## CaAu4Sb2 (space group R-3m)
optB88-vdW results
density of states within about 0.2 eV of the Fermi level: 0.219 states/eV per atom

## SrIn2P2 (space group P63/mmc)
GGA-PBEsol results
lowest optical phonon at the zone centre (negative if imaginary): 35.00 cm⁻¹
mean lattice thermal conductivity at 300 K: 7.059 W/(m K)
lattice thermal conductivity along the c axis at 300 K: 5.055 W/(m K)
mean lattice thermal conductivity at 300 K with a single isotope of each element: 7.082 W/(m K)